crystal	symmetry	case	functional	remark	result
Ru$_2$NbLi	Fm$\bar{3}$m	-	r2SCAN meta-GGA	-	shear modulus 62 GPa; Young's modulus 167 GPa
VCrSiO$_5$	C2/c	-	HSE06 hybrid DFT	the magnetic order is undecided	magnetic moment 0.00 μB/atom
NbInO$_3$	C2/m	-	r2SCAN meta-GGA	-	theoretical band gap 0.26 eV
FePd2Au	P4/mmm	(221) surface	r2SCAN meta-GGA	-	surface energy 1.64 J/m2
Rh$_4$RuY$_5$H$_{30}$	C2/m	-	r2SCAN meta-GGA	-	volume 8.3 Å³/atom
Fe$_2$NiO$_4$	C2/m	transition: Curie	HSE06 fit to orders	-	Curie-Weiss temperature by the fit to orders in HSE06 -893 K
beta-MoB	Cmcm	(111) surface	r2SCAN meta-GGA	-	surface energy 2.63 J/m2
CaBaSi	Pnma	-	r2SCAN meta-GGA	-	volume 33.1 Å³/atom
Cu$_2$RhSr$_2$	Immm	-	r2SCAN meta-GGA	-	magnetic moment 0.00 μB/atom
RuSr$_3$O$_5$	Pcca	-	r2SCAN meta-GGA	-	volume 14.6 Å³/atom
AlAu$_6$P$_3$	C2	no spin	r²SCAN+rVV10	-	volume 17.4 Å³/atom
InCuBiSe$_4$	P6$_3$/mmc	-	r²SCAN+rVV10	-	volume 24.9 Å³/atom
SnInNaSb	R$\bar{3}$m	start: HSE06	G0W0@HSE06 with spin-orbit coupling	-	margin of the class by G0W0 0.21 eV; inversion energy by G0W0 (negative if inverted) -0.21 eV; lasting inversion energy by G0W0 -0.21 eV
InCdSrSb$_2$	R$\bar{3}$m	(10$\bar{1}$7) face	r²SCAN+rVV10	-	surface energy 0.47 J/m2
Cr$_3$BO$_6$	Pnma	-	derived from the RPA on the spins' coupling (on r²SCAN+U's orbitals)	-	lead of the best antiparallel order over parallel spins by the RPA 25 meV per magnetic atom
Mn$_2$VLa	P2/c	-	r2SCAN meta-GGA	-	formation energy -0.09 eV/atom
Mn$_4$CrB$_3$	I4/mcm	-	r2SCAN meta-GGA	-	shear modulus 155 GPa; Young's modulus 370 GPa
La6CoIn2	I4/mmm	(001) surface, no spin	r2SCAN meta-GGA	-	work function 2.81 eV
Re$_2$FeMn$_2$F$_{15}$	Cc	-	r²SCAN+U	-	bulk modulus 23 GPa
Li2Ba2Se3	Pbam	no spin	r2SCAN meta-GGA	-	density 4.59 g/cm³; cohesive energy 4.02 eV/atom
FeO	Ama2	-	r²SCAN+U	-	magnetic moment 0.00 μB/atom
Zn$_2$CuO$_3$	Pm	-	r2SCAN meta-GGA	-	volume 11.4 Å³/atom
Fe3Co3N2	P321	-	r2SCAN meta-GGA	-	volume 10.1 Å³/atom
IrPtCa$_2$F$_8$	C2/m	-	HSE06 hybrid DFT	-	magnetic moment 0.00 μB/atom
Ca3ScTiO6	R-3c	-	r2SCAN meta-GGA	-	magnetic moment 0.00 μB/atom
Ca$_2$B$_6$O$_{11}$	P4bm	-	r2SCAN meta-GGA	-	magnetic moment 0.00 μB/atom
Ag$_4$Ca$_3$Si$_3$	Cm	-	r2SCAN meta-GGA	-	density 4.87 g/cm³; energy above competing phases 39 meV/atom; cohesive energy 3.54 eV/atom; states at Fermi level 0.30 per eV per atom
Ta$_4$Sc$_2$LaCaO$_{12}$	Pmmm	-	r²SCANh	-	formation energy -3.26 eV/atom
Mn$_2$V	P$\bar{3}$m1	-	r2SCAN meta-GGA	-	formation energy -0.09 eV/atom
NH$_4$CuF$_3$	Pna2$_1$	-	r2SCAN meta-GGA	-	bulk modulus 53 GPa
Bi$_3$In$_4$Sb	P$\bar{4}$3m	-	HSE06 with spin-orbit coupling	-	band gap by HSE06 with spin-orbit coupling 0.00 eV; inversion energy by HSE06 (negative if inverted) -1.61 eV
GaNi$_3$As$_3$	Cm	-	r²SCAN+rVV10	-	density 7.81 g/cm³; energy above competing phases 101 meV/atom; cohesive energy 4.10 eV/atom; states at Fermi level 0.40 per eV per atom